Simulation summary

## tetragonal TiPbO₃ (space group P4mm, #99), uniaxial strain ε = +0.8% along [001]
PBE0 results
calculated smallest direct gap: 4.600 eV

## Ga₂InN₃ (space group P6₃mc, #186)
HSE06@PBE results
calculated smallest direct gap: 1.654 eV

## Al₂InPAs₂ (space group Imm2, #44), +2.4% biaxial strain in (010), no Poisson relaxation
HSE06@PBE results
calculated smallest direct gap: 1.613 eV

## BiLi₂AsF₁₂ (space group P-1, #2), -0.8% biaxial strain parallel to (001)
DFT-PBE results
calculated smallest direct gap: 2.863 eV